Computed values

We ran r2SCAN on the MnP-type NiSi (111) twin boundary with Ru in place of Ni (0.88 at/nm² of solute) and found that its minimum Ru-Si internuclear distance is 2.40 Å, its minimum Ru-Ni internuclear distance is 2.77 Å and its dilation normal to the GB plane relative to the clean GB is 0.00 Å.